Simulation summary

When a bilayer of WSiGeN4 (N-Si-N-W-N-Ge-N from the bottom) on MoSi2N4 midway between AbBcBbA BaAcAaB and AbBcBbA CbBaBbC stacking (stacking order: bottom → top, anions: uppercase, in-plane lattices: strained to match) is calculated with r2SCAN+rVV10 (remark: not checked against measurements), the E_rel (reference: AbBcBbA BaAcAaB stacking) is 36.88 meV per unit cell, the d_int (distance between the layers' facing atomic planes) is 3.088 Å and the potential step ΔV (upper minus lower vacuum) is -558.3 mV.